{"formula": "oxygen vacancy (V_O) close to the interface between amorphous Al2O3 and amorphous In3GaZn2O8", "case": "1.3 Å into the amorphous Al2O3 from interface 1, total charge +1, reaction: H in the O vacancy → the vacancy + H on a nearby anion", "xc": "HSE06", "remark": "one path at one site in one model; an end point may not be fully relaxed; not checked against measurements", "reverse barrier [eV]": 1.13}
{"formula": "two hydrogen atoms substituting for one oxygen atom in a low-density amorphous InGaZnO4 model (4.75 g/cm³)", "case": "averaged over sites", "xc": "DD-PBE0 + transition-state theory with r²SCAN prefactors", "remark": "a learned potential made the glass; not checked against measurements; a larger cell would probably lower r2SCAN's barrier at some sites", "log10 of the lowest-barrier hop's rate per second (charge 0, from two H on metals to H2, at 100 °C)": -5.2, "log10 of the lowest-barrier hop's rate per second (charge 0, from two H on metals to H2, at 250 °C)": 0.1, "log10 of the lowest-barrier hop's rate per second (charge 0, from two H on metals to H2, at 400 °C)": 3.1}